PBEsol predicts that Rh6CuNiAl4 (I4/mmm) (-0.75% biaxial strain in the (100) plane) (remark: without LO-TO splitting) has a highest optical phonon frequency at Γ of 379 cm⁻¹.
HSE06 gives Ga5N2PAs2 (#160) (on the lattice of Al5N2PAs2) a density of electronic states g(E) within roughly 0.2 eV on either side of the Fermi level of 0.052 states/eV per atom.
LAK gives Hf3FeMn2Sb6 (#162) a density of electronic states g(E) within roughly 0.4 eV on either side of the Fermi level of 0.418 states/eV per atom, a spin polarization P close to the Fermi level of -13.76 % and a largest local spin magnetic moment μ_spin of 3.969 Bohr magnetons.
r²SCAN+D4 gives BaKSb (#216) (remark: doubtful) a reciprocal of the direction-averaged inverse hole effective mass of 1.177 m_e.